Calculated properties

compound  symmetry  theory  net magnetization [μB per atom]
CuGaO2  I-4m2  r2SCAN+U  0.0